compound, system, theory, remark, result
bare Ru(0001) surface, "reaction Ru(tmm)(CO)3 → Ru(tmm)(CO)2* + CO* (Ru(tmm)(CO)3 = tricarbonyl(trimethylenemethane)ruthenium) at a full inhibitor layer of benzotriazole (bound by benzotriazole → C6H5N3*; 1.9 per nm²), A = 1.57 nm² per cell", optB88-vdW//r2SCAN+rVV10, "not checked against measurements; the inhibitors move aside, over an unknown barrier", "final-state energy with products adsorbed, relative to reactants at infinite separation -2.37 eV"
the reaction CH2OH* → CHOH* + H* on Si-terminated CoSi2(111), -, r2SCAN+rVV10//rev-vdW-DF2, not checked against measurements, ΔEr (each adsorbed species calculated separately) -0.07 eV